{"formula": "SnBiSbTe4", "sg": "R3m, rhombohedral", "xc": "LDA", "remark": "doubtful: it includes the strain energy of another functional's geometry", "ΔEf [eV/atom]": -0.2}
{"formula": "Hf3MoN4", "sg": "Pmn21, orthorhombic", "xc": "LDA", "ΔEf [eV/atom]": -1.6}
{"formula": "Al2Ga6Te3Se3S2", "sg": "Pm, monoclinic", "xc": "PET-OMAD-S+D3(BJ) (machine-learned potential)", "ΔEf [eV/atom]": -0.5}
{"formula": "ordered MgS0.25Se0.75", "sg": "P-6m2, hexagonal", "xc": "PET-OMat-S (machine-learned potential)", "ΔEf [eV/atom]": -1.3}